Computed values

DFT (r2SCAN) run on La2Pd3PtGa4 (space group P-4m2) finished: average atomic basin volume of lanthanum from Bader analysis = 21.8 Å³, average atomic basin volume of palladium from Bader analysis = 21.8 Å³, average atomic basin volume of platinum from Bader analysis = 23.8 Å³, average atomic basin volume of gallium from Bader analysis = 15.7 Å³
DFT (r2SCAN) run on BaSr2Ag3 (space group P4/mmm) finished: average atomic basin volume of barium from Bader analysis = 30.0 Å³, average atomic basin volume of strontium from Bader analysis = 21.5 Å³, average atomic basin volume of silver from Bader analysis = 37.7 Å³